Calculations on YScMg14 in No. 123 with DFT-r2SCAN yield a density of states at the Fermi level of 0.53 per eV per atom.
Calculations on BaCuCm2O5 in No. 127 with DFT-r2SCAN yield a calculated minimum direct band gap of 1.53 eV.